r²SCAN molecular dynamics predicts that the recoil ejection of S from the surface of initially clean Cu(111) surface with S at a coverage of 18.2 × 10¹⁴ cm⁻² (single recoil event of 5.235 eV, outermost S knocked outward at 0° to the surface normal, 3 S-Cu bonds to the substrate, 0.66 nm² supercell at 0 K) has a magnetisation integrated within the S's atomic spheres at t = 9.6 fs of 0.00 μ_B, a magnetisation integrated within the S's atomic spheres at t = 21.47 fs of 0.47 μ_B, a magnetisation integrated within the S's atomic spheres at t = 37.21 fs of 0.73 μ_B, a magnetisation integrated within the S's atomic spheres at t = 54.62 fs of 0.89 μ_B, a magnetisation integrated within the S's atomic spheres at t = 84.21 fs of 1.02 μ_B and a magnetisation integrated within the S's atomic spheres at t = 122.43 fs of 1.07 μ_B.
HSE06 ΔSCF on r²SCAN+rVV10 geometries gives a surface As atom (bonded to H and 3 Ga; 0.6 Å below the adsorbate-free surface's top heavy atom) beside the adsorbed product of the step N2H4 → NHNH2* + H* (N2H4 dissociates at a bond to H) on clean GaAs(110) (coverage = 0.74/nm2) (remark: its lab check passed, but had no case like this; the product may have lower forms) an As 3d5/2 binding energy shift relative to the substrate peak of 0.48 eV.